Calculated properties

## tetragonal ZrNbW2Ge2 [P4mm, No. 99]
PET-OMAD-S (machine-learned potential) results
remark: doubtful: the cell is unstable against strain in DFT
elastic constant C11: 210.8 GPa
elastic constant C12: 240.0 GPa
elastic constant C13: 97.58 GPa
elastic constant C33: 369.3 GPa
elastic constant C44: 54.59 GPa

## rhombohedral RbCeS2 [R-3m, No. 166], uniaxial strain ∥ [1-100]: +2.4%, transverse dimensions constant
HSE06 hybrid DFT results
net magnetic moment: 0.25 μB per atom

## tetragonal MnZnGe [P4/nmm, No. 129]
r2SCAN meta-GGA results
remark: not the ground state
volume: 15.7 Å³ per atom

## PdNi2InSb [P3m1]
DFT-LDA results
volume: 15.7 Å³ per atom